Simulation summary

Calculations on a neutral Pd monovacancy (site 3 of 5) in SnPd₁₂Sc₃ (P4/mmm) (32 atoms per supercell, pure elements as reference) with PET-OMAD-S (machine-learned potential) yield a defect formation energy of 1.94 eV. Calculations on neutral H at an interstitial site in MnHgF₆ (R-3) (32 atoms per supercell, pure elements as reference) with MS-PBEl (remark: doubtful: it includes the strain energy of another functional's geometry) yield a defect formation energy of -0.07 eV. Calculations on a neutral Se antisite on the Po site (site 2 of 2) in Cs₃PoSe (P-6) (30 atoms per supercell, pure elements as reference) with revTPSS (remark: doubtful: it includes the strain energy of another functional's geometry) yield a defect formation energy of -0.40 eV. With rVV10, we obtain for neutral Cu at an interstitial site in Sn₃TaS₈ (P2/m) (24 atoms per supercell, pure elements as reference) a defect formation energy of -0.29 eV.